{"compound": "AlMe2(OiPr) adsorbed on Si(100)-(2×1), with one H on each dimer atom", "system": "molecular adsorbate, areal density 0.85 nm⁻²", "method": "ωB97M-V//r2SCAN+rVV10", "remark": "not checked against measurements; counts from the monomer, though the vapour can be largely dimers; at best metastable, as a reacted form is lower in r2SCAN+rVV10", "adsorption energy (negative if bound) [eV]": -0.65}
{"compound": "cyclo[CH₂CH₂CH₂CHCHCH]* → chd* + H* on Mo(110)", "system": "chd: 1,3-cyclohexadiene", "method": "rev-vdW-DF2", "C-H distance in the transition state (breaking bond) [Å]": 1.50, "magnitude of the transition state's imaginary frequency (rigid slab) [cm-1]": 901, "net Bader charge on the adsorbate in the transition state [e]": -0.98, "zero-point correction to the forward barrier [eV]": -0.13}
{"compound": "borosilicate glass with an atomic ratio B:Si = 4:15 (modeled as Si₃₀B₈O₇₂)", "system": "reaction B-O + H2O → B-OH + H-O of one molecule with one B-O bond, at one 1.37 Å bond of the attacked BO3 unit, selected for low transition-state energy, the leaving O bridging 1 B and 1 Si at an angle of 124°", "method": "r2SCAN on r2SCAN+rVV10 geometries", "remark": "barely checked against measurements; the glass is a bond-switching model; probably about 0.2 eV too low, to judge by coupled cluster on molecules", "transition-state energy (relative to the free gas and the empty glass) [eV]": 0.44, "activation barrier (from the molecule's lowest state beside the bond) [eV]": 0.83}
{"compound": "WF₆ on F-functionalized α-cristobalite SiO₂(101) (4.9 F per nm²)", "system": "molecular adsorbate, areal density 0.61 nm⁻²", "method": "ωB97M-V//r2SCAN+rVV10", "remark": "not checked against measurements", "adsorption energy (negative if bound) [eV]": -0.30}
{"compound": "initially clean Al(111) after adsorption of 3.6 O atoms per nm²", "system": "removal of one surface atom as AlO(g), surface unit cell of 0.83 nm²", "method": "RPBE//r2SCAN+rVV10", "remark": "not checked against measurements; an upper bound", "removal energy (at the easiest site found, with any ligands taken from the surface) [eV]": 5.35}
{"compound": "PH₂/PtSi(011), Si-terminated, axes b < a < c", "method": "r2SCAN+rVV10//rev-vdW-DF2", "remark": "the same calculation in rev-vdW-DF2 missed its lab check", "formation energy (against PH3(g) and H2(g)) [eV]": -1.18}
{"compound": "reaction MoO2Cl2(g) + 5 SiH3N(CH3)2(g) → MoSi2(s) + 5 CH3NCH2(g) + SiCl2(g) + 2 SiO(g) + 10 H2(g)", "method": "RPBE//rev-vdW-DF2", "remark": "this method missed its lab check, putting depositions too far uphill", "electronic reaction energy [eV]": 7.92, "reaction free energy with each gas at 1 bar (200 °C) [eV]": -0.58, "reaction free energy with each gas at 1 bar (300 °C) [eV]": -2.08, "reaction free energy with each gas at 1 bar (400 °C) [eV]": -3.60}
{"compound": "low-density a-InGaZnO₄ (ρ = 5.24 g/cm³)", "system": "O atom (bonded to 1 In, 1 Ga and 1 Zn; 3.10 Å from the defect) at interstitial H (charge +1; as a hydroxyl; nearest metals In at 2.6 Å, In at 2.7 Å, In at 2.7 Å, Zn at 2.7 Å and Zn at 3.6 Å)", "method": "LAK on r2SCAN geometries", "remark": "such values missed their lab check; a learned potential made the glass", "quadrupole coupling C_Q of ¹⁷O [MHz]": 4.00}
{"compound": "amorphous Ga-Zn-O with Ga:Zn = 1:1", "system": "interstitial H (charge 0; as H on metal; nearest metals Zn at 1.7 Å, Zn at 1.8 Å, Ga at 3.2 Å, Ga at 3.3 Å and Ga at 3.3 Å)", "method": "HSE06 on r2SCAN geometries", "remark": "not checked against measurements; a learned potential made the glass; the structure isn't a minimum in HSE06; this form is never the stable one in HSE06", "standard deviation of the whole ESR pattern from In, Ga and H hyperfine splittings [mT]": 15.5, "standard deviation of the whole ESR pattern from In, Ga and H hyperfine splittings (without the nucleus that adds most) [mT]": 1.2, "participation ratio of the spin (as a share of a cell of about 160 atoms)": 0.045}
{"compound": "MgO", "space_group": "Fm-3m", "system": "S on O's site, net spin 0 μB at charge +2 and 1 μB at charge +1", "method": "HISS", "remark": "a lower electronic state was found; such values missed their lab check", "vertical emission energy if radiative (electron capture at charge +2) [eV]": 2.88, "vertical photoionization energy (hole release from charge +2) [eV]": 4.93}
{"compound": "the gas-phase dissociative ionization e⁻ + RuF2Cl → RuF2⁺ + Cl + 2 e⁻", "method": "ωB97M-V//ωB97X-D3(BJ)", "remark": "not checked against measurements", "thermochemical threshold energy at 0 K [eV]": 12.72}
{"compound": "tetragonal (P42/nmc) ZrO2 with Ge on 6.25% of the cation sites", "system": "clamped to the polar phase's (111) plane at 0% biaxial strain, in its own lowest orientation, one quasi-random Zr30Ge2O64 cell", "method": "r2SCAN meta-GGA", "remark": "the same calculation in r2SCAN+rVV10 missed its lab check", "energy relative to the polar Pca21 film [meV per formula unit]": -12.3}
{"compound": "acid-assisted hydrolytic rupture of the Si–Br bond in Si(SiH₃)₃–Br (a cluster mimicking halogen-etched silicon) by the H₃O⁺ ion in aqueous media", "system": "3 additional explicit water molecules, 1 M etchant, associative mechanism", "method": "ωB97M-V/SMD//B3LYP-D4", "remark": "this method missed its lab check; no saddle was found, so a constrained structure stands in for it; probably too high, as the hydronium must stay beside the bond", "Gibbs energy of the first transition state relative to the separated reactants (Si-O forms, 25 °C) [kJ/mol]": 61.0, "Gibbs energy of the second transition state relative to the separated reactants (Si-Br breaks and H transfer, 25 °C) [kJ/mol]": 90.1}
{"compound": "Y/1H-MoS₂ free-standing monolayer with two adjacent top-face S monovacancies (one Y atom)", "method": "rev-vdW-DF2 on r2SCAN+rVV10 geometries", "remark": "the same calculation in r2SCAN+rVV10 missed its lab check; the top is a crossing of two electronic states", "energy relative to the free atom (at the transition state for passing through) [eV]": -0.90, "energy relative to an adatom on the pristine sheet (at the transition state for passing through) [eV]": 1.63}
{"compound": "Al₂O₃/Al₀.₂₅Ga₀.₇₅N(0001)", "system": "Al atom (bonded to 4 O at 1.73 to 1.80 Å; 4.6 Å into the amorphous Al2O3 from the interface at the Ga face (0001) of Al0.25Ga0.75N) in a stack", "method": "HSE06 hybrid DFT", "remark": "one small model of the interface; the glass has partly ordered", "intrinsic-atomic-orbital (IAO) charge of Al (ground state) [e]": 1.36}
{"compound": "aqueous cleavage of the Si-O bond of Si(OH)3-OSO2OH (a cluster model of SiO2 in sulfuric acid) by H3PO4", "system": "3 additional explicit water molecules, 1 M etchant, associative pathway, not the lowest path found", "method": "ωB97M-V/SMD//B3LYP-D4", "remark": "this method missed its lab check", "Gibbs energy barrier at 25 °C (largest rise from the reactants or any minimum reached first) [kJ/mol]": 38.2}
{"compound": "hexagonal La₂O₃", "system": "point defect Cr_La", "method": "r2SCAN meta-GGA", "distance from the Cr atom to its nearest neighbour, O (charge 0) [Å]": 1.87, "displacement of the Cr atom from the lattice site (charge 0) [Å]": 0.70, "distance from the Cr atom to its nearest neighbour, O (charge -1) [Å]": 1.98, "displacement of the Cr atom from the lattice site (charge -1) [Å]": 0.95, "distance from the Cr atom to its nearest neighbour, O (charge -2) [Å]": 2.12, "displacement of the Cr atom from the lattice site (charge -2) [Å]": 0.65}
{"compound": "the reaction Ti(CH3)F3* + H* → TiF3* + CH4* on Al-terminated γ-TiAl(110)", "method": "harmonic transition-state theory on rev-vdW-DF2", "remark": "this method missed its lab check on barriers; a much lower path may exist", "log10 of the forward rate constant in s⁻¹ (200 °C, per site at unit coverages)": -1.0, "log10 of the forward rate constant in s⁻¹ (300 °C, per site at unit coverages)": 1.6, "log10 of the forward rate constant in s⁻¹ (400 °C, per site at unit coverages)": 3.4, "log10 of the backward rate constant in s⁻¹ (300 °C, per site at unit coverages)": 3.8}
{"compound": "Ta(HBr)(NH)Br₂_ad on N-term. ε-TaN(101̄1)", "method": "rev-vdW-DF2", "remark": "some starts fell apart, so it may be short-lived", "shortest bond from adsorbate Ta to surface N [Å]": 2.13, "shortest bond from adsorbate Ta to surface Ta [Å]": 2.80, "shortest bond from adsorbate Br to surface Ta [Å]": 2.69, "shortest bond from adsorbate N to surface Ta [Å]": 2.16, "longest Ta-Br bond length within the adsorbate [Å]": 3.08, "Br-H bond length within the adsorbate [Å]": 1.48}
{"compound": "AlMe3 adsorbed on amorphous HfO2 with 6.7 OH per nm²", "system": "coverage 0.84 per nm², intact", "method": "r2SCAN+rVV10", "remark": "one small patch, and a learned potential made the glass; a bond of the surface opens", "shortest bond from adsorbate C to surface Hf [Å]": 2.71, "shortest bond from adsorbate Al to surface O [Å]": 1.81, "largest change in Al-C bond length on adsorption [Å]": 0.113}
{"compound": "amorphous mixed oxide of indium, gallium and zinc in the atomic proportions 10:1:1", "system": "In atom (bonded to 5 O; 3.58 Å from the defect) at interstitial H (charge -1; as a hydroxyl; nearest metals In at 2.6 Å, Ga at 2.6 Å, Ga at 2.8 Å, In at 2.8 Å and In at 3.1 Å)", "method": "r2SCAN meta-GGA", "remark": "such values missed their lab check, which had only other elements; a learned potential made the glass; it may ionize in a larger cell; metals trap two of the electrons, and in HSE06 such forms are almost never as stable as charge +1; includes a lasting rearrangement of the glass", "quadrupole coupling C_Q of ¹¹⁵In [MHz]": 227, "field-gradient asymmetry η": 0.75}
{"compound": "Cu", "space_group": "Fm3̄m, no. 225", "system": "Mg-F complex formed by replacing two Cu atoms with one Mg and one F, 108-site supercell, pair separation 4.25 Å, lattice-site separation 4.37 Å, 2 common host neighbors", "method": "PBEsol on rescaled r2SCAN geometries", "remark": "the same calculation in r2SCAN missed its lab check on indium's pairs in Cu and Ag", "binding energy (positive if they attract) [eV]": 0.004}
{"compound": "gas-phase fragmentation of the SnCl₄(PH₃)⁻ anion to SnCl₄⁻ and neutral PH₃", "method": "ωB97M-V//ωB97X-D3(BJ)", "remark": "not checked against measurements", "dissociation energy at 0 K [eV]": 0.08}
{"compound": "monoclinic (P21/c) ZrO2 with Ta on 6.25% of the cation sites and N on 3.12% of the anion sites", "system": "stress-free, one quasi-random Zr30Ta2O62N2 cell", "method": "r2SCAN+rVV10", "remark": "not checked against measurements", "Hill bulk modulus [GPa]": 183, "Hill shear modulus [GPa]": 94}